Computed values

At the r2SCAN+rVV10 level, a surface Ti atom (bonded to 5 N, and to O of the adsorbate; 0.1 Å below the adsorbate-free surface's top heavy atom) beside intact adsorbed iPrOH on TiN(100) (clean surface) (surface concentration Γ = 0.86 nm⁻²) shows a minimum Ti–N bond length of 2.06 Å, a longest Ti-N bond distance of 2.15 Å and a d(Ti–O_ads) of 2.28 Å.